Simulation summary

Task: estimate the G0W0@ωB97X-D3(BJ)//ωB97X-D3(BJ) result for gaseous Ag(allyl) (name: (allyl)silver) (remark: not checked against measurements).
Answer: IE of occupied level 13, numbered from the top with degenerate levels merged 24.1 eV

Task: estimate the G0W0@ωB97X-D3(BJ)//ωB97X-D3(BJ) result for gaseous Mo(NMe2) (name: (dimethylamido)molybdenum) (remark: not checked against measurements).
Answer: IE of occupied level 13, numbered from the top with degenerate levels merged 19.6 eV, IE of occupied level 14, numbered from the top with degenerate levels merged 22.6 eV and IE of occupied level 15, numbered from the top with degenerate levels merged 26.8 eV

Q: What does G0W0@ωB97X-D3(BJ)//ωB97X-D3(BJ) give for gaseous PtBr(CO)2 (name: bromodicarbonylplatinum) (remark: not checked against measurements)?
A: The IE of occupied level 13, numbered from the top with degenerate levels merged is 17.4 eV, the IE of occupied level 14, numbered from the top with degenerate levels merged is 17.7 eV, the IE of occupied level 15, numbered from the top with degenerate levels merged is 20.2 eV, the IE of occupied level 16, numbered from the top with degenerate levels merged is 20.4 eV, the IE of occupied level 17, numbered from the top with degenerate levels merged is 23.2 eV and the IE of occupied level 18, numbered from the top with degenerate levels merged is 36.2 eV.

Q: What does G0W0@ωB97X-D3(BJ)//ωB97X-D3(BJ) give for gaseous Cu(vtms) (name: (vinyltrimethylsilane)copper) (remark: not checked against measurements)?
A: The IE of occupied level 13, numbered from the top with degenerate levels merged is 15.7 eV, the IE of occupied level 14, numbered from the top with degenerate levels merged is 16.7 eV, the IE of occupied level 15, numbered from the top with degenerate levels merged is 19.5 eV, the IE of occupied level 16, numbered from the top with degenerate levels merged is 22.2 eV, the IE of occupied level 17, numbered from the top with degenerate levels merged is 23.1 eV and the IE of occupied level 18, numbered from the top with degenerate levels merged is 24.7 eV.

Q: What does G0W0@ωB97X-D3(BJ)//ωB97X-D3(BJ) give for gaseous Ru(C2H4)(CO)2 (name: dicarbonyl(ethylene)ruthenium) (remark: not checked against measurements)?
A: The IE of occupied level 13, numbered from the top with degenerate levels merged is 24.1 eV and the IE of occupied level 14, numbered from the top with degenerate levels merged is 34.2 eV.

Q: What does G0W0@ωB97X-D3(BJ)//ωB97X-D3(BJ) give for gaseous RuH(PF3)3 (name: hydridotris(trifluorophosphine)ruthenium) (remark: not checked against measurements)?
A: The IE of occupied level 13, numbered from the top with degenerate levels merged is 16.4 eV, the IE of occupied level 14, numbered from the top with degenerate levels merged is 16.6 eV, the IE of occupied level 15, numbered from the top with degenerate levels merged is 17.5 eV, the IE of occupied level 16, numbered from the top with degenerate levels merged is 18.6 eV, the IE of occupied level 17, numbered from the top with degenerate levels merged is 19.1 eV and the IE of occupied level 18, numbered from the top with degenerate levels merged is 19.5 eV.